First-principles data

1. cubic Rh<sub>2</sub>AuGe in Fm-3m, No. 225: HSE06 hybrid DFT (remark: without LO-TO splitting) highest zone-center phonon 193 cm-1
2. triclinic Cu<sub>2</sub>CaGeS<sub>2</sub>Te<sub>2</sub> in P1, No. 1: r2SCAN meta-GGA formation energy -0.66 eV/atom
3. triclinic C<sub>18</sub>H<sub>14</sub>O<sub>2</sub>Se<sub>2</sub> in P-1, No. 2, +3% biaxial strain in the (001) plane, other dimensions held: AK13 theoretical smallest direct gap 1.359 eV
4. CrMg3 in I4/mmm: DFT (PBEsol) formation energy 0.36 eV/atom
5. SrCaZr2O6 in Pmn21: TM theoretical smallest direct gap 4.042 eV
6. β-Ga2O3 in C2/m: WC (remark: doubtful: it includes the strain energy of another functional's geometry) energy relative to the R-3c structure 44.86 meV/atom
7. trigonal InGeP in P3m1, No. 156, -1.5% biaxial strain in the (0001) plane: HSE06 hybrid DFT strain normal to the (0001) plane 0.727 %
8. cubic ordered Ge<sub>0.5</sub>Sn<sub>2.5</sub>N<sub>4</sub> in F-43m, No. 216: DFT (PBEsol) bulk modulus 182 GPa
9. Au3Sn in I4/mmm: HSE06 hybrid DFT density of states within about 0.2 eV of the Fermi level 0.201 states/eV per atom, mean Fermi velocity 11.46 10⁵ m/s
10. monoclinic Al<sub>3</sub>BNAs<sub>3</sub> in Cm, No. 8: r2SCAN meta-GGA volume 17.3 Å³/atom
11. C13H6F4O4Se in P212121: DD-RSH-CAM theoretical band gap 5.16 eV
12. rhombohedral Na<sub>2</sub>FeRuS<sub>6</sub> in R-3, No. 148: DFT (PBEsol) density of states within about 0.2 eV of the Fermi level 0.774 states/eV per atom, spin polarisation near the Fermi level 6.39 %, largest spin moment on one atom 1.806 μB
13. C8H20Cu2I2N4S4 in P-1, -0.75% biaxial strain in the (010) plane: HSE06+D3 theoretical smallest direct gap 3.309 eV
14. hexagonal IrSn<sub>8</sub> in P-62m, No. 189: DFT (PBEsol) lowest optical phonon at the zone centre (negative if imaginary) 33.21 cm⁻¹
15. rhombohedral CoCuAl<sub>5</sub> in R3m, No. 160: EAM (force field) (remark: doubtful: it relaxed to a cell whose proportions differ from the given one's by over 8%; without LO-TO splitting) highest zone-center phonon 302 cm-1
16. Pb4SSe2Te in P2/m: PET-OMAD-S (machine-learned potential) formation energy -0.47 eV/atom